Simulation summary

Calculations on the B-Mg pair (B_N–Mg_B) in h-BN [P63/mmc] (+3 charge state, lattice parameters fixed at experimental values) with r2SCAN yield a mean Bader charge on 2 B atoms at 2.8 Å from the defect centre of 2.21 e, a Q_N (Bader, single atom at r = 3.2 Å from the defect centre) of -2.27 e and a mean Bader charge on 2 B atoms at 3.6 Å from the defect centre of 2.21 e.
With HSE06, we obtain for Cu incorporated on the Y sublattice in C-type Y2O3 (charge +2, spin 1, on the Y site with 6 O at a mean 2.28 Å, about C1 symmetry, nucleus: O with 4 Y at 2.24 to 2.33 Å, 2.8 Å from the atom with the most spin) (remark: a lower, rearranged state exists) a spin-up minus spin-down p occupation in the atom's PAW sphere of 0.033 electrons.
With r²SCAN+rVV10, we obtain for a neutral Cd atom on Ga's site in clean GaAs (110) facet (periodic surface cell, 1.35 nm²) (remark: this method missed its lab check) a segregation energy from the 6th layer to the outermost layer, negative when segregation is favoured of -0.43 eV, a ΔE_seg(L6→L2), negative for favourable segregation of -0.23 eV, a total-energy difference E_3rd layer − E_6th layer of -0.06 eV and a segregation energy to the 4th atomic layer from the 6th (negative = energetically favored) of -0.01 eV.
With r²SCAN-D4/SMD//B3LYP-D4, we obtain for the attack of two HF molecules in water that cleaves the Si–N bond of Si(CH2SiH3)(OH)2-NHSiH3 (a molecular model of SiCN) (microsolvated by 3 additional H2O, c(preassociated etchant) = 1 mol/L, associative path) (remark: this method missed its lab check; ωB97M-V's Si-N barriers are far below those from measured etch rates) a Δ‡G at 25 °C (greatest increase from the reactants or any preceding local minimum) of 38.4 kJ mol⁻¹ and a log10(k_Eyring/s⁻¹) per bond at 25 °C with 1 mol/L pre-associated etchant of 6.1.
Calculations on Zn2SnO4 (P4122) doped with 3.1×10^21 cm^-3 Ta on Sn sites (25% substitution) (neutral dopants on a regular lattice, r2SCAN cell of the dopant-free crystal, SOC off) with LAK on r²SCAN geometries (remark: the same calculation in HSE06 missed its lab check) yield a calculated Eg(charged) − Eg(neutral) for the undoped host with as many extra electrons in jellium of -0.020 eV, a shift of the absorption edge to higher energy in the dopant-free host with the same number of extra electrons in jellium of 1.897 eV, an electron optical effective mass (undoped host, same electron concentration, jellium background) of 0.571 m_e and an unscreened Drude plasma energy with the dopants replaced by jellium at the same free-electron density of 2.73 eV.
Calculations on SiMe3(NMe2) adsorbed on bare diamond(100), with symmetric dimers (2×1) (0.99 intact molecules per nm²) with ωB97M-V//r²SCAN+rVV10 (remark: the same calculation in r2SCAN+rVV10 missed its lab check; at best metastable, as a reacted form is lower in r2SCAN+rVV10) yield an E_ads (negative for stable adsorption) of -0.71 eV.
With PBE0-D3(BJ)//ωB97X-D3(BJ), we obtain for the gas-phase ligand exchange Ti(CH3)Cl3 + AlH(CH3)2 → TiHCl3 + Al(CH3)3 (remark: not checked against measurements) a 298 K reaction enthalpy of 18.8 kJ mol⁻¹.
With DD-PBE0 on HSE06 geometries, we obtain for the Al-Hf pair (Al_Zr–Hf_Zr) in monoclinic ZrO2 [P21/c] (charge 0, spin 1/2, about C1 symmetry, nucleus: Zr with 7 O at 2.03 to 2.33 Å, 2.33 Å from the atom with the most spin) (remark: a lower, rearranged state exists; the isotropic part lacks core polarization) an axial hyperfine parameter b of ⁹¹Zr (defined by A∥ = a + 2b) of 0.60 MHz.
With r²SCAN+rVV10, we obtain for the band of the bend of OH bonded to two Al (the 3rd highest in wavenumber of 3 such; 4 modes per cell) at the reacting site after the step O-H* + (O)2HfCl2* → (O)3HfCl* + HCl (earlier: HfCl4 binds at O-H and loses Cl as HCl, then the grafted group loses Cl as HCl to another O-H) on OH-terminated α-Al2O3(0001) with 15.3 bridging OH nm⁻² (supercell cross-section 1.4 nm²) (remark: not checked against measurements; the product may have lower forms; less sure, as it couples to atoms that were held) an out-of-plane IR intensity per cell of 44 km/mol.
With rev-vdW-DF2, we obtain for Hf(CH3O)(CH3)* → Hf(CH3O)* + CH3* on the Si-terminated HfSi(210) surface (b < c < a) (remark: this method puts whole depositions too far uphill) a ΔrE for separately adsorbed species of 1.08 eV.
With transition-state theory on HSE06-D3(BJ)//r²SCAN+rVV10, we obtain for the etch step F2(g) → F (on a further Ge) + F (on the site's neighbour Si and a further Ge), with the surface's Si-Ge parted (the first reaction of F2 near the Si-Si back bond of (*Si)2SiF2; once the site has reacted with 1 F2) on dimerized Si0.5Ge0.5(100)-(2×1) with all dimer atoms singly capped by fluorine (near the site: one Si that starts bonded to Si at 2.33, Ge at 2.39, Ge at 2.39 and Ge at 2.40 Å, 1.22 nm² cell) (remark: r2SCAN+rVV10 missed its lab check on barriers; another bond may react more easily; one random arrangement of the alloy) a log10 of the elementary-step rate per free surface site in s⁻¹ from the gas at p = 1 Torr and T = 25 °C of 0.9, a log10 of the elementary-step rate per free surface site in s⁻¹ from the gas at p = 1 Torr and T = 250 °C of 1.9 and a log10 of the elementary-step rate per free surface site in s⁻¹ from the gas at p = 1 Torr and T = 600 °C of 2.6.
With B3LYP-D4/C-PCM, we obtain for the second transition state in the aqueous cleavage of the Si-C bond of Si(OH)2-CH2 in the ring Si(OH)2CH2(SiH2CH2) (a cluster model of SiC or SiCO) by HF2⁻ (3 further explicit waters, etchant at 1 mol/L, associative path; at this point: Si-C breaks and 2 H transfers) a Si-C bond distance (bond to the leaving group) of 2.619 Å and a magnitude of the imaginary frequency ν‡ of 202 1/cm.
Calculations on the Au-Sn pair (Au_Si–Sn_Si) in c-Si (total magnetic moment 1 μB for q = 0 and 0 μB for q = -1) with HSE06 (remark: such energies were too low in their lab check) yield a classical (Franck-Condon) emission energy for radiative electron capture at charge 0 of 0.24 eV, an E_opt (vertical), electron photoionization to the conduction band from charge -1 of 0.52 eV, an Eem^vert (h⁺ capture, initial q = -1) of 0.62 eV and a vertical photoionisation energy for hole release from charge state 0 of 0.89 eV.
Calculations on the gas-phase ion-pair formation e⁻ + BMe3(PMe3) → BMe2(PMe3)⁺ + CH3⁻ + e⁻ with r²SCAN-D4//ωB97X-D3(BJ) (remark: not checked against measurements) yield a thermochemical threshold at 0 K of 8.27 eV.
With rev-vdW-DF2//r²SCAN+rVV10, we obtain for the reaction N-SiH2(NHtBu)* + H → N-SiH(NHtBu)* + H2 (hydrogen abstraction by a radical; following N-H* + SiH2(NHtBu)2 → N-SiH2(NHtBu)* + tBuNH2; the grafted Si is bonded to one NH of the surface) on β-Si3N4(0001) functionalized with 6.0 NH2 and 6.0 NH per square nanometer (slab area 1.50 nm² per cell) (remark: not checked against measurements) an activation energy Ea measured from the adsorbed state of 0.05 eV, a relative energy of the TS (separated reactants = 0) of -0.11 eV, a backward activation energy from the adsorbed product complex of 0.71 eV and an overall Ea (max. rise from any state to a later state, incl. desorption) of 0.06 eV.
Calculations on Zr incorporated on the Zn sublattice in MgZn3Se4 [P-43m] (atomically ordered alloy) with DD-RSH-CAM yield a nearest-neighbour Zr–Se distance, charge state +2 of 2.54 Å, a Zr displacement from the ideal lattice site, charge state +2 of 0.01 Å, a nearest-neighbour Zr–Se distance, charge state +1 of 2.60 Å, a Zr displacement from the ideal lattice site, charge state +1 of 0.01 Å, a nearest-neighbour Zr–Se distance, charge state 0 of 2.65 Å and a Zr displacement from the ideal lattice site, charge state 0 of 0.01 Å.
With rev-vdW-DF2, we obtain for subsurface interstitial C under the Si-terminated C49-TiSi2(021) surface (axes a < c < b, 1.2 C atoms/nm², most stable site up to 2.37 Å deep) (remark: the real surface would probably be partly covered by its own adatoms) a maximum relaxation distance of any host atom of 0.24 Å and a host strain energy E_strain of 0.62 eV.
With r2SCAN, we obtain for F_O in amorphous In-Ga-Zn-O (In:Ga:Zn = 1:1:2) (first shell of the O site before the defect is introduced: Ga at 1.82 Å, Zn at 1.96 and 1.97 Å) (remark: a learned potential made the glass; not checked against measurements; one site in one model) a Fermi level, counted upwards from the conduction band minimum, at which the ion takes two electrons and parts into a neutral O vacancy and a distant ion (charge +1) of 0.66 eV.
Calculations on a C atom (bonded to 3 H and C; one of 2 alike) of intact adsorbed Hf(MeCp)2Me(OMe) on SiO2 (amorphous, 4.1 surface F per nm²) (coverage 0.69 × 10¹⁴ cm⁻²) with HSE06 ΔSCF on r²SCAN+rVV10 geometries (remark: its lab check passed, but had no case like this; one small patch, and a learned potential made the glass; the surface is metastable, as it has a lower form; partly dissociated, with a bond stretched by over 18%) yield a C 1s BE (vs. E_vac of the adsorbate-free surface, one-point calibration to experiment) of 290.75 eV.
With RPBE ΔSCF on r²SCAN+rVV10 geometries, we obtain for a C atom (bonded to H, 2 C and Ru; one of 4 alike) of intact adsorbed Ru(EtCp)2 on bare W(110) (coverage 0.88 per nm²) (remark: its lab check passed, but had no case like this; partly dissociated, with a bond stretched by over 18%; a charge-transfer final state, so the main line may lie higher) a binding energy of the C 1s photoemission line (zero at the Fermi level, calibrated using one measured line) of 284.59 eV.
With harmonic transition-state theory on RPBE//rev-vdW-DF2, we obtain for the reaction SiCl2F2* → SiCl2F* + F* on Si-terminated ZrSi2(021) (axes c < a < b) (remark: DFT didn't follow the whole path; the reactant is unbound in this method, so this means little) a lg(k_fwd/s⁻¹) at 200 °C of 1.9, a lg(k_fwd/s⁻¹) at 300 °C of 3.5 and a lg(k_fwd/s⁻¹) at 400 °C of 4.7.
With r²SCAN+rVV10 on r²SCAN geometries, we obtain for one impact of a neutral 25 eV F atom on two-dimensional MoS2 monolayer (0 K slab, normal-incidence trajectory whose line lies 1.44 Å and 1.89 Å from two S atoms at the top, taken at the projectile's force maximum) (remark: not checked against measurements; one trajectory, not a mean) a potential energy referenced to the undisturbed surface and a distant projectile of 5.12 eV.
Calculations on Nb on Ge's site in diamond-cubic Ge [Fd-3m] (at the measured lattice, charge -1, spin 1, about Td symmetry, nucleus: Nb with 4 Ge at 2.53 Å, part of the defect and with the most spin) with DD-PBE0 on HSE06 geometries (remark: transition-metal guests' couplings missed their lab check; the orbital term is left out, and may be large) yield an axial part (A∥ − A_iso)/2 of the niobium-93 hyperfine tensor of 0.00 MHz.
Calculations on diffusion of S through the fcc Ir lattice with RPBE (remark: the same calculation in r2SCAN missed its lab check) yield an Em(S_Ir–V_Ir) of 1.83 eV.